* clean monoclinic HfO₂(1̄11), ordered monolayer of the thiol C12H23F3S (R-SH → RS* + H*, R = 12,12,12-trifluorododecyl, H* on a surface anion), 4.58 molecules per nm², 2 per cell: optB88-vdW on rev-vdW-DF2 geometries (remark: this kind of calculation missed its lab check; such changes were mostly too negative; protons moved, so the layer isn't quite the equation's product) coating-induced vacuum level shift without band bending 1.71 eV
* the reaction dmbd* → CH3C(CH2)C(CH2)CH2* + H* on Ru(10-15), dmbd: 2,3-dimethylbutadiene: optB88-vdW//rev-vdW-DF2 (remark: the same calculation in rev-vdW-DF2 missed its lab check) energy barrier for the surface reaction from the adsorbed initial state 0.65 eV, TS energy vs. gas-phase reactant -2.45 eV
* gaseous SiF(NMe2)2, name: bis(dimethylamido)fluorosilicon: ωB97M-V without VV10//ωB97X-D3(BJ) permanent dipole moment 2.14 D
* gas-phase reaction V(NiPr2)4 → V(NHiPr)(NiPr2)3 + propene: transition-state theory on r2SCAN-D4//PBE0-D3(BJ) (remark: not checked against measurements) log10 k_uni (s⁻¹) in the high-pressure limit at 200 °C -18.1, log10 k_uni (s⁻¹) in the high-pressure limit at 300 °C -12.6, log10 k_uni (s⁻¹) in the high-pressure limit at 400 °C -8.8